{"compound": "SrCaNi8Sn4", "space_group": "I422", "system": "+0.8% biaxial strain in the (110) plane", "method": "PBEsol", "V/N [Å3/atom]": 16.4}
{"compound": "Ru4Co2PdNi", "space_group": "Amm2", "method": "PET-OMat-S (machine-learned potential)", "Hill shear modulus [GPa]": 103.9, "polycrystalline Young's modulus (Hill) [GPa]": 270.7, "Poisson's ratio (Voigt–Reuss–Hill average)": 0.302, "longitudinal wave velocity of the polycrystalline aggregate [km/s]": 5.758, "shear sound speed (polycrystalline) [km/s]": 3.065, "Debye temperature from elastic constants [K]": 434.8}